Formula	Symmetry	Case	Functional	Result	measured
TiIrCoCu	F-43m, No. 216	-	r2SCAN	net moment 0.22 μB per atom	-
ordered GaAs0.2Sb0.8	I-4, No. 82	biaxial ε∥ = -0.75%, (110) plane	mBEEF	computed band gap 0.30 eV	unstrained GaAs0.2Sb0.8 (alloy, F-43m): band gap 0.68 eV (polycrystal, 300 K, optical)